Computed values

CsTlCu2O2 [Imm2] | r2SCAN+U | rigidity modulus: 8 GPa | E-modulus: 23 GPa
SrGe3Si4 [P-3m1] | r²SCAN | rigidity modulus: 55 GPa | E-modulus: 131 GPa
CdIr2Se4 [Fd-3m] | r²SCAN | rigidity modulus: 37 GPa | E-modulus: 99 GPa
InTaO3 [Fd-3m] | r²SCAN | rigidity modulus: 84 GPa | E-modulus: 210 GPa
Cu2Ge2Te3 [R-3m] | r²SCAN | rigidity modulus: 24 GPa | E-modulus: 64 GPa
bixbyite In2O3 | r²SCAN | rigidity modulus: 64 GPa | E-modulus: 172 GPa [expt.: In2O3 (phase not stated): Young's modulus = 160.03 GPa (film, 298 K, crystallised by plasma bombardment at -800 V bias, on glass, 30 nm indentation depth, nanoindentation)]
Sr3NdO4 [Pm-3m] | r2SCAN+rVV10 | rigidity modulus: 68 GPa | E-modulus: 170 GPa
K2NiF5 [P212121] | r2SCAN+U | rigidity modulus: 23 GPa | E-modulus: 57 GPa